DFT results

fcc Fe [Fm-3m], (110) surface, 4.9 Å film | DFT (PBE) | magnetization M 2.74 μB/atom
dhcp Co(0001) surface, film 13.9 angstroms in thickness | DFT-LDA | magnetization M 1.58 μB/atom
Ni$_2$Au(100) surface [C2/m, No. 12], film 13.1 angstroms in thickness | DFT (PBE) | magnetization M 0.41 μB/atom
Fe$_3$NiB$_2$(110) surface [Fmm2, No. 42], film 7.2 angstroms in thickness | DFT (PBEsol) | magnetization M 1.09 μB/atom
CrGeTe$_2$(001) surface [Pnnm, No. 58], film 8.2 angstroms in thickness | vdW-DF-cx | magnetization M 1.00 μB/atom
SnNbVS6 [Cm], sheet, 1 layer | DFT-LDA | magnetization M 0.06 μB/atom
Fe$_4$Co, (100)-cut slab, parent-cubic {211} orientation, thickness of about 11 Å, with replacement of the outermost iron by manganese | DFT (PBE) | magnetization M 2.48 μB/atom
H2CrO2 [Cmc21], sheet, 1 layer | r2SCAN+rVV10 (remark: not the ground state) | magnetization M 0.80 μB/atom
CrZrN$_2$ [P4/mmm, No. 123] | PW91 | magnetization M 0.70 μB/atom
CoFe, (110) film, about 12 Å thick | r2SCAN meta-GGA | magnetization M 2.38 μB/atom
B27 FeB(001) surface, film 7.9 angstroms in thickness | DFT (PBE) | magnetization M 0.83 μB/atom
KFe$_2$As$_2$(101) surface [I4/mmm, No. 139], film 3.6 angstroms in thickness | DFT (PBE) | magnetization M 0.87 μB/atom
NiFe(11$\bar{2}$0) surface [P$\bar{6}$m2, No. 187], film 6.2 angstroms in thickness | DFT (PBEsol) | magnetization M 1.74 μB/atom
VPd3Ni2Si3 [Amm2] | DFT (PBEsol) | magnetization M 0.13 μB/atom
CoCuAl(110) surface [I4mm, No. 107], film 6.0 angstroms in thickness | DFT (PBEsol) | magnetization M 0.28 μB/atom
CdO, (110)-cut slab, approx. thickness 9 Å, Ni instead of the outermost Cd | WC | magnetization M 0.21 μB/atom